Computed values

Q: What does optB88-vdW//rev-vdW-DF2 give for CH3CH2OH(ads) → CH3CH2O(ads) + H(ads) on Ru(0001) with 1.3 nm⁻² of preadsorbed 1,5-cyclooctadiene (1.59 nm² cell, cod: 1,5-cyclooctadiene) (remark: the same calculation in rev-vdW-DF2 missed its lab check on clean surfaces' barriers; it binds differently on the clean surface; the clean surface's cell may differ in width)?
A: The coverage-induced shift of the transition-state energy from its clean-surface value, both relative to the gas phase is 0.00 eV.